Simulation summary

Compound & Space group & System & Method & Remark & Result \\
\hline
Sc₂RuBi(110) slab & P4/mmm & slab thickness = 4.6 Å & PBEsol & - & work function 4.1 eV \\
ordered InGaS₁.₅Se₁.₅ & C2 & - & PET-OMAD-S (machine-learned potential) & - & lowest optical phonon at the zone centre (negative if imaginary) 46.39 cm⁻¹ \\
ordered W₀.₅Mo₀.₅Ge₂(110) slab & P4/mmm & slab thickness = 11.7 Å & LDA & doubtful: it includes the strain energy of another functional's geometry & surface energy 2.1 J/m2 \\
ordered Mg₀.₂₅Hg₀.₂₅Zn₀.₅Se & Cm & point defect Ga(Hg), 1/4 substitution & HSE06 & - & substitution energy 0.3 eV \\
Zr₂RuGe₂ & P4/mbm & neutral point defect V(Ru), 30 atoms per supercell, pure elements as reference & PBEsol & - & formation energy 2.2 eV \\
Ti₅NbAl₂C₄ & P3m1 & neutral point defect V(Nb), periodic cell with 48 atoms & LDA & - & density of states within about 0.4 eV of the Fermi level 0.374 states/eV per atom \\
HgPF₆Br & P1 & - & PET-MAD-S 1.6+D3(BJ) (machine-learned potential) & - & formation energy -2.3 eV/atom \\
Sc3Ru2NiSn3 & P-62m & - & PBEsol & - & density of states within about 0.2 eV of the Fermi level 0.637 states/eV per atom; shear modulus (Hill average) 54.47 GPa; Young's modulus (Hill average) 143.5 GPa; elastic constant C11 208.6 GPa; elastic constant C12 111.8 GPa; elastic constant C13 99.10 GPa \\
Ga7CuTe9 & P1 & middle pair & PBEsol & doubtful: the cells may differ in a second way, such as a distortion that only some of them made, so their differences needn't come from the stated change & interaction energy of the pair (negative for attraction) -1.126 eV \\
Sn2S3Te & P3m1 & - & PBEsol & - & density of states within about 0.4 eV of the Fermi level 0.238 states/eV per atom \\
CaZn₂Al₂ & Cmme & point defect Si(Al) (5-fold site), 1/12 substitution & BEEF-vdW & doubtful: it includes the strain energy of another functional's geometry & substitution energy -0.3 eV \\
PbSn₃Se₄ & Cmmm & neutral point defect Oᵢ, 32 atoms per supercell, pure elements as reference & SevenNet-l3i5 (machine-learned potential) & - & formation energy -1.2 eV \\